Calculated properties

a-In-Zn-O (cation ratio In:Zn = 2:1), O atom (bonded to 2 In and 2 Zn; 2.77 Å from the defect) at interstitial H (charge -1; as H on metal; nearest metals Zn at 1.6 Å, Zn at 1.7 Å, In at 2.9 Å, In at 3.3 Å and Zn at 3.6 Å) by LAK on r2SCAN geometries (remark: such values missed their lab check; a learned potential made the glass; usually not the lowest form at this charge; includes a lasting rearrangement of the glass) => oxygen-17 quadrupolar coupling C_Q -1.74 MHz
gaseous ZnHF, name: fluorohydridozinc by binary-encounter-Bethe (BEB) theory on Hartree-Fock orbitals with an ωB97M-V threshold (remark: this method missed its lab check) => total electron ionization (EI) cross-section maximum 4.05 Å²
Ge(110), with one H on each top Ge atom, after adsorbing 2.9 HCl per nm², removal of one surface atom as GeHCl2(g), 1.36 nm² cell by r2SCAN+rVV10 (remark: not checked against measurements; a rebuilt layer, which a real surface needn't reach; an upper bound) => energy of removal at the most favourable site found, using surface ligands where any are needed 2.87 eV
the reaction [CH3][N]1[Si]2[N]([CH3])[C]12[CH3]* → cyclo[C(CH3)(NCH3)N(CH3)Si]* on Ni(111) by harmonic transition-state theory on rev-vdW-DF2 (remark: this method missed its lab check on barriers; further bonds break past the saddle) => log10 k$_{fwd}$ (s⁻¹) at 200 °C 2.7, log10 k$_{fwd}$ (s⁻¹) at 300 °C 4.0, log10 k$_{fwd}$ (s⁻¹) at 400 °C 5.0
gaseous TeCl(OEt), name: chloro(ethoxo)tellurium by binary-encounter-Bethe (BEB) theory on G0W0 levels//ωB97X-D3(BJ) (remark: not checked against measurements) => 10 eV total electron ionisation (EI) cross-section 0.456 Å², 12 eV total electron ionisation (EI) cross-section 1.12 Å², 15 eV total electron ionisation (EI) cross-section 3.08 Å², 20 eV total electron ionisation (EI) cross-section 6.71 Å², 30 eV total electron ionisation (EI) cross-section 11.7 Å², 50 eV total electron ionisation (EI) cross-section 15.5 Å²
Cl-doped amorphous In-Zn-O (one Cl_O, In:Zn = 5:1), mean over sites by r²SCAN (remark: a learned potential made the glass; not checked against measurements; a lower hop is often missed; one hop doesn't show how mobile it is) => lowest E$_m$ for one Cl hop, q = +1 1.98 eV
interstitially incorporated Sn in amorphous La$_2$O$_3$, charge +4, Fermi level at mid-gap, mean over cells' lowest sites by DD-PBE0 on r2SCAN geometries (remark: not checked against measurements; a learned potential made the glass; the glass settled further in some cells) => solution energy relative to a free Sn atom -3.30 eV
4H-SiC, palladium-on-silicon substitution ($\mathrm{Pd_{Si}}$), 4H polytype, charge -1, spin 3/2, on the hexagonal site of Si, about C3v symmetry, nucleus: C with 3 Si at 1.84 Å and 1 Pd at 2.08 Å, 2.08 Å from the atom with the most spin, mean of 3 alike by r2SCAN on HSE06 geometries (remark: in a test radical the isotropic part was over 25% off the all-electron value) => carbon-13 contact hyperfine coupling 18.7 MHz, b(¹³C) (where A∥ = a + 2b) 8.68 MHz
AlN (wurtzite), Zr content 6.25% of cation sites, compensating cation vacancies 2.08% of cation sites, (0001) film at -1% biaxial strain, one quasi-random Al44Zr3N48 cell, uniform polarization reversal through the layered hexagonal structure by HSE06 on r2SCAN+rVV10 geometries => theoretical band-gap energy (at the transition state) 3.6 eV
amorphous phase of In-Ga-Zn-O with 2:1:3 cation stoichiometry, O atom (bonded to 4 In; 3.20 Å from the defect) at an O vacancy (charge +2; the missing O was bonded to 3 In and 1 Zn; nearest metals Zn at 2.1 Å, In at 2.2 Å, In at 2.4 Å, In at 2.6 Å and In at 3.5 Å) by LAK on r2SCAN geometries (remark: such values missed their lab check; a learned potential made the glass; includes a lasting rearrangement of the glass) => oxygen-17 quadrupolar coupling C_Q -2.31 MHz
atomic N adsorbed on bare TaC(100), coverage 0.78 per nm² by vdW-DF2 (remark: the same calculation in r2SCAN+rVV10 missed its lab check) => adsorbate binding energy E$_b$ (more negative = stronger binding) -5.24 eV, E$_{ads}$ (vs. ½ N$_2$) -0.12 eV
aqueous H$_3$O⁺ attack on the Si-O bond of the Si(CH$_2$CH$_2$CF$_3$)(CH$_3$)$_2$-OSiH$_3$ cluster (silylated oxide or low-k film model) by acid hydrolysis, 3 further explicit waters, etchant at 1 mol/L, associative path by PBE0-D3(BJ)/SMD//B3LYP-D4 (remark: this method missed its lab check; probably too high, as the hydronium must stay beside the bond) => relative Gibbs energy of the pre-reactive complex (25 °C, separated reactants as zero) 35.1 kJ/mol, first transition-state free energy with respect to infinitely separated reactants (silicon–oxygen bond formation and hydrogen transfer, 25 °C) 102.1 kJ/mol, Gibbs free energy change for forming the intermediate adduct from the separated reactants at 25 °C 101.7 kJ/mol, Gibbs energy ΔG of the post-reactive complex relative to the reactants at infinite separation (25 °C) 46.2 kJ/mol
α-cristobalite SiO$_2$(101) surface with 4.9 single silanol groups/nm², reaction O-P(NMe2)2* + H2O → O-P(NMe2)(OH)* + HNMe2 (co-reactant's ligand exchange; following O-H* + P(NMe2)3 → O-P(NMe2)2* + HNMe2; the grafted P is bonded to one O of the surface), 1.63 nm² cell by RPBE//r2SCAN+rVV10 (remark: not checked against measurements) => energy change on reactant adsorption (adsorbed minus separated) -0.40 eV, net energy change from isolated reactants to isolated products -0.48 eV, energy of the adsorbed products relative to the separated reactants, prior to desorption -0.90 eV, energy cost of releasing the product molecule from the surface into the gas phase 0.42 eV
zincblende CdTe [#216], arsenic–phosphorus defect pair ($\mathrm{As_{Te}}$–$\mathrm{P_{Te}}$), charge +2, C1 symmetry, further mode above the host's phonon bands: the 2nd highest of 4 calculated, largest on a Cd with 3 Te as neighbours by r²SCAN (remark: the defect has a further local mode, which wasn't calculated) => harmonic wavenumber ν̃ 173 cm^-1
pre-reaction complex of the gas-phase protolysis InF$_3$ + CH$_3$CH$_2$OH → In(CH$_3$CH$_2$O)F$_2$ + HF, singlet by ωB97M-V//ωB97X-D3(BJ) (remark: not checked against measurements) => relative enthalpy at 298 K (vs. separated reactants) -116.4 kJ/mol
non-crystalline InGaZnO$_4$, Zn atom (bonded to 4 O; 3.97 Å from the defect) at an O vacancy with one H 2.3 Å away (charge +1; as H on metal; the missing O was bonded to 1 In, 1 Ga and 2 Zn; the metals nearest to the vacant site are Ga at 2.0 Å, Zn at 2.2 Å, Zn at 2.4 Å, In at 3.0 Å and Ga at 3.1 Å) by r²SCAN (remark: such values missed their lab check; a learned potential made the glass; the sign means little, as η is near 1) => zinc-67 quadrupolar coupling C_Q 18.3 MHz, asymmetry parameter η of the electric field gradient tensor 0.91
polar orthorhombic (Pca21) HfO2 with N on 3.12% of the anion sites and compensating vacancies on 1.56% of the O sites, (001) film at 0% biaxial strain, Hf32O61N2 cell, uniform polarization reversal with oxygen crossing the cation planes, through Pbcm by r²SCAN (remark: the same calculation in r2SCAN+rVV10 missed its lab check; real films switch at far lower fields) => intrinsic coercive field for forward switching, from the steepest slope of the energy path 20.5 MV/cm, intrinsic E$_c$ from the steepest slope of the path (backward) 19.5 MV/cm
Si-Si bond oxidation of SiH$_3$-SiH$_3$ (silicon cluster model) by HO$_2$⁻ in aqueous solution, no further explicit waters, etchant at 1 mol/L, multistep oxidation by LC-ωPBE-D3(BJ)/SMD//B3LYP-D4 (remark: this method missed its lab check; with so few waters the barrier may be far off) => Δ‡G at 25 °C (greatest increase from the reactants or any preceding local minimum) 38.9 kJ/mol, log10 of the Eyring rate constant per bond (s⁻¹) at 25 °C and 1 M etchant 6.0
W(110) (clean surface), surface W atom (bonded to 10 W, and to Si and Cl of the adsorbate; 0.1 Å above the adsorbate-free surface's top heavy atom) beside reacted SiCl2 (split into ClSi (on W) and Cl (on W)), coverage 0.88 per nm² by RPBE ΔSCF on r2SCAN+rVV10 geometries (remark: its lab check passed, but had no case like this; other products may be lower) => W 4f7/2 binding energy (referenced to the Fermi level, calibrated to one measured line) 31.21 eV, W 4f7/2 relative binding energy (substrate line set to zero) -0.18 eV
MgO [Fm-3m], Ti on Mg's site next to a vacancy of O, charge +1, spin 1/2, about C2v symmetry, nucleus: Ti with 5 O at 2.01 to 2.13 Å, part of the defect and with the most spin by r2SCAN on HSE06 geometries (remark: transition-metal guests' couplings missed their lab check; the orbital term is left out, and may be large; in a test radical the isotropic part was over 25% off the all-electron value) => ⁴⁷Ti anisotropic hyperfine coupling b (A∥ = a + 2b) 15.2 MHz
RuAl [#221], vacancy-assisted gold migration, starting from Au on Al's site and a vacancy of Al, whose lowest pair has Au moved to Ru's site by optB86b-vdW on r2SCAN geometries (remark: not checked against measurements; a structure wasn't relaxed in its final electronic state; the lowest pair isn't fully relaxed; a lower, disordered structure isn't counted; the vacancy wasn't relaxed in its final electronic state) => impurity–vacancy binding energy (positive if attractive) 0.45 eV
perovskite BaTiO$_3$ with 2 Ba replaced by Y and 2 Ti by Al in a supercell of 8 formula units, one quasi-random cell, stress-free, space group Cm, pseudocubic axes a ≤ b ≤ c, single domain at 0 K and fixed strain by GGA-PBEsol (remark: the same calculation in r2SCAN+rVV10 missed its lab check; the cell is polar, so this may be a frozen ferroelectric's response; its symmetry isn't settled) => minimum principal static relative permittivity 30.6, middle eigenvalue of the static dielectric tensor 85.2, highest principal value of the static permittivity tensor 89.4
gaseous AlMe2(NEt2), name: (diethylamido)dimethylaluminium by binary-encounter-Bethe (BEB) theory on G0W0 levels//ωB97X-D3(BJ) (remark: not checked against measurements) => electron energy at the peak of the ionisation cross section 70 eV
the reaction cyclo[C(CH3)(SiH3)CHCHCHCH]* → (MeCp)* + SiH3* on Si-terminated HfSi(210) (axes b < c < a) by harmonic transition-state theory on rev-vdW-DF2 (remark: this method missed its lab check on barriers) => log10 k$_{fwd}$ (s⁻¹) at 200 °C 9.6, log10 k$_{fwd}$ (s⁻¹) at 300 °C 10.2, log10 k$_{fwd}$ (s⁻¹) at 400 °C 10.7, log10 of the site-normalized backward rate constant in s⁻¹ at unit coverages, 300 °C 3.1, log10 of the reactive sticking probability at 300 °C 0.0